Calculated properties

Y2Sc2Ge2N(100) slab (I4/mmm), 10.6 Å film; HSE; workfunction 3.43 eV